Crystal & Space group & Functional & Result \\
\hline
B$_{2}$TeO$_{6}$ & P2$_{1}$/c & HSE06 & calculated band gap 5.45 eV \\
Li$_{2}$PdPt & P$\bar{6}$m2 & GGA-PBE & formation enthalpy -0.53 eV/atom \\